{"compound": "In2Ga2P2SbAs", "space_group": "Pm", "method": "PBEsol", "formation energy per atom [eV per atom]": -0.20}
{"compound": "TaWS4", "space_group": "Pmma, orthorhombic", "method": "optB88-vdW", "remark": "doubtful: it includes the strain energy of another functional's geometry", "formation energy per atom [eV per atom]": -1.13}
{"compound": "Li4La4SiGe5", "space_group": "Cm", "method": "PBEsol", "formation energy per atom [eV per atom]": -0.74}
{"compound": "Mn6Ni16P7", "space_group": "Fm-3m, cubic", "method": "LDA", "remark": "doubtful: it includes the strain energy of another functional's geometry", "formation energy per atom [eV per atom]": -0.44}
{"compound": "Sr2HfZrO6", "space_group": "I4/m, tetragonal", "method": "PBEsol", "remark": "doubtful: it includes the strain energy of another functional's geometry", "formation energy per atom [eV per atom]": -3.39}
{"compound": "SnPbGeSiO8", "space_group": "P2, monoclinic", "method": "PBE", "formation energy per atom [eV per atom]": -1.51}
{"compound": "CrS2", "space_group": "I-42d", "method": "PBE", "formation energy per atom [eV per atom]": -0.38}
{"compound": "In3PAsSb", "space_group": "Cm, monoclinic", "method": "PET-MAD-S 1.6 (machine-learned potential)", "formation energy per atom [eV per atom]": -0.31}
{"compound": "TiBrCl", "space_group": "P4/nmm, tetragonal", "method": "PBEsol", "remark": "doubtful: it includes the strain energy of another functional's geometry", "formation energy per atom [eV per atom]": -1.07}
{"compound": "zinc-blende CdTe", "space_group": "F-43m", "method": "PBEsol", "formation energy per atom [eV per atom]": -0.38, "lab value": "formation enthalpy -102.6 kJ/mol, or -0.5317 eV/atom (298 K)"}
{"compound": "ordered Ta0.5Nb0.5S2", "space_group": "P2/m, monoclinic", "system": "ultrathin sheet, 1 monolayer", "method": "PBE+D3(BJ)", "formation energy per atom [eV per atom]": -1.05}
{"compound": "RbPb2AsBr2", "space_group": "P-6m2, hexagonal", "method": "LDA", "remark": "doubtful: it includes the strain energy of another functional's geometry", "formation energy per atom [eV per atom]": -0.91}
{"compound": "InGa5P6", "space_group": "Cm, monoclinic", "method": "r²SCAN", "remark": "doubtful: it includes the strain energy of another functional's geometry", "formation energy per atom [eV per atom]": -0.49}
{"compound": "Cs2RbSn3Br9", "space_group": "P-3m1, trigonal", "method": "PBE", "formation energy per atom [eV per atom]": -1.31}
{"compound": "Bi2Te3-type In2Te3", "space_group": "R-3m", "method": "PBE+D3(BJ)", "formation energy per atom [eV per atom]": -0.25, "lab value": "In2Te3 (F-43m): formation enthalpy -47.4 kcal/mol (298 K, combustion calorimetry)"}
{"compound": "BiSb3Te2Se4", "system": "ultrathin sheet", "method": "PBEsol", "formation energy per atom [eV per atom]": -0.20}
{"compound": "ScGa3Al2N6", "space_group": "Cm", "method": "SevenNet-l3i5+D3(BJ) (machine-learned potential)", "formation energy per atom [eV per atom]": -1.07}
{"compound": "Li2SiO3", "space_group": "Cmc21", "method": "MACE-MPA-0 (machine-learned potential)", "formation energy per atom [eV per atom]": -2.67, "lab value": "formation enthalpy -1649.5 kJ/mol (orthorhombic, 298.15 K)"}
{"compound": "Hf3SiO8", "space_group": "Immm, orthorhombic", "method": "PBEsol", "formation energy per atom [eV per atom]": -3.33}
{"compound": "Ru2RhCoAl4", "space_group": "P4/mmm, tetragonal", "method": "SevenNet-0 (machine-learned potential)", "formation energy per atom [eV per atom]": -0.80}
{"compound": "TiGeO4", "space_group": "Cmmm, orthorhombic", "method": "PBE", "formation energy per atom [eV per atom]": -2.32}
{"compound": "Cd2SiO4 (cadmium orthosilicate)", "space_group": "Fd-3m, cubic", "method": "BLYP", "formation energy per atom [eV per atom]": -1.73}
{"compound": "Hf4Zr2CN5", "space_group": "Cm, monoclinic", "method": "r²SCAN", "formation energy per atom [eV per atom]": -1.88}
{"compound": "Zr2IrPdNi4Si8", "space_group": "Pm, monoclinic", "method": "SCAN", "remark": "doubtful: it includes the strain energy of another functional's geometry", "formation energy per atom [eV per atom]": -0.54}